Computed values

Compound, Theory, Remark, Result
melt-quenched amorphous Hf0.5La0.39Si0.11O1.182N0.415, r²SCAN+rVV10, a learned potential made the glass, mass per unit volume 7.57 g/cc
melt-quenched amorphous Sb38Ge29Se33, r²SCAN+rVV10, a learned potential made the glass, density (d) 5.329 g/cc; Young's modulus 29.734 GPa; mean coordination 3.037; average bond length 2.633 angstrom; ΔE_form -0.018 eV/atom
melt-quenched amorphous 63.9Ta2O5–27.9TiO2–8.2SiO2 (mol%), r²SCAN+rVV10, a learned potential made the glass, density (d) 6.757 g/cc; Young's modulus 93.655 GPa; average cation coordination number 5.441; average bond length 1.929 angstrom; ΔE_form -3.050 eV/atom
amorphous Si94La6 oxide, r²SCAN+rVV10, a learned potential made the glass, density (d) 2.410 g/cc; Young's modulus 63.774 GPa; average cation coordination number 4.064; average bond length 1.672 angstrom; ΔE_form -3.007 eV/atom
melt-quenched amorphous 68.4SiO2–13.2Al2O3–10.5Na2O–7.9B2O3 (mol%), r²SCAN+rVV10, a learned potential made the glass, mass per unit volume 2.26 g/cc
melt-quenched amorphous 51.7In2O3–17.8Ga2O3–16.9ZnO–13.6SnO2 (mol%), r²SCAN+rVV10, a learned potential made the glass, density (d) 6.510 g/cc; Young's modulus 117.097 GPa; average cation coordination number 5.320; average bond length 2.090 angstrom; ΔE_form -1.817 eV/atom
melt-quenched amorphous 83.8Al2O3–6.7Nb2O5–9.5TiO2 (mol%), r²SCAN+rVV10, a learned potential made the glass, density (d) 3.408 g/cc; Young's modulus 148.609 GPa; average cation coordination number 4.748; average bond length 1.833 angstrom; ΔE_form -3.193 eV/atom
amorphous Ge28Sb19Se27Te26, r²SCAN+rVV10, a learned potential made the glass, density (d) 5.329 g/cc; Young's modulus 23.619 GPa; mean coordination 2.860; average bond length 2.669 angstrom; ΔE_form -0.050 eV/atom
melt-quenched amorphous 36.9Ta2O5–29.8TiO2–28.4GeO2–5Nb2O5 (mol%), r²SCAN+rVV10, a learned potential made the glass, mass per unit volume 5.89 g/cc
melt-quenched amorphous 91.3SiO2–8.7Al2O3 (mol%), r²SCAN+rVV10, a learned potential made the glass, density (d) 2.311 g/cc; Young's modulus 69.150 GPa; average cation coordination number 4.000; average bond length 1.639 angstrom; ΔE_form -2.974 eV/atom
a-Fe77P18Cr5, r2SCAN, a learned potential made the glass, mass per unit volume 7.09 g/cc
melt-quenched amorphous 83ZrO2–17SiO2 (mol%), r²SCAN+rVV10, a learned potential made the glass, mass per unit volume 5.00 g/cc
melt-quenched amorphous Si0.52Al0.48O1.369N0.261, r²SCAN+rVV10, a learned potential made the glass, mass per unit volume 2.80 g/cc
a-Ni54Ti27Mo19, r2SCAN, a learned potential made the glass, mass per unit volume 7.97 g/cc
amorphous As5Se68Te27, r²SCAN+rVV10, a learned potential made the glass, mass per unit volume 4.75 g/cc
melt-quenched amorphous 25Ta2O5–48.8SiO2–26.2HfO2 (mol%), r²SCAN+rVV10, a learned potential made the glass, density (d) 5.623 g/cc; Young's modulus 77.101 GPa; average cation coordination number 4.984; average bond length 1.875 angstrom; ΔE_form -3.121 eV/atom
a-Fe74B16Mo10, r2SCAN, a learned potential made the glass, density (d) 7.759 g/cc; mean coordination 12.39; average bond length 2.532 angstrom; ΔE_form 0.105 eV/atom
melt-quenched amorphous 50.8SiO2–13Al2O3–23.7ZnO–12.4BaO (mol%), r²SCAN+rVV10, a learned potential made the glass, density (d) 3.354 g/cc; Young's modulus 71.770 GPa; average cation coordination number 4.472; average bond length 1.961 angstrom; ΔE_form -2.860 eV/atom
melt-quenched amorphous Ge23Ag7Te70, r²SCAN+rVV10, a learned potential made the glass, density (d) 5.827 g/cc; Young's modulus 25.541 GPa; mean coordination 2.936; average bond length 2.759 angstrom; ΔE_form 0.066 eV/atom
melt-quenched amorphous 78HfO2–22Sc2O3 (mol%), r²SCAN+rVV10, a learned potential made the glass, mass per unit volume 7.64 g/cc
melt-quenched amorphous Al0.55La0.31Si0.14O1.221N0.233, r²SCAN+rVV10, a learned potential made the glass, density (d) 4.336 g/cc; Young's modulus 106.875 GPa; average cation coordination number 5.076; average bond length 2.104 angstrom; ΔE_form -3.050 eV/atom
melt-quenched amorphous 87Al2O3–13La2O3 (mol%), r²SCAN+rVV10, a learned potential made the glass, density (d) 3.699 g/cc; Young's modulus 128.670 GPa; average cation coordination number 4.829; average bond length 1.937 angstrom; ΔE_form -3.302 eV/atom
melt-quenched amorphous 47.8SiO2–43.5CaO–8.7Al2O3 (mol%), r²SCAN+rVV10, a learned potential made the glass, mass per unit volume 2.76 g/cc
melt-quenched amorphous 55.8Bi2O3–21.2Al2O3–23ZnO (mol%), r²SCAN+rVV10, a learned potential made the glass, mass per unit volume 7.32 g/cc